DFT results

1. (101) surface of α-cristobalite SiO$_{2}$ with a single-silanol density of 4.9 nm⁻², Sb atom (in C6H18ClGaSbSi2; bonded to Ga and 2 Si) of the adsorbed product of the step O-GaCl2* + Sb(SiMe3)3 → O-GaCl(Sb(SiMe3)2)* + SiMe3Cl (earlier: GaCl3 monomer binds at O-H and loses Cl as HCl), coverage 0.61 per nm²: PBEsol ΔSCF on r²SCAN+rVV10 geometries (remark: its lab check passed, but had no case like this; its calibration, in a metal, may not carry over; the product may have lower forms; less sure, as electrons probably drifted into a level that the hole pulls down) core-level Sb 3d5/2 binding energy (from the vacuum level of the adsorbate-free surface, calibrated to one measured line) 533.44 eV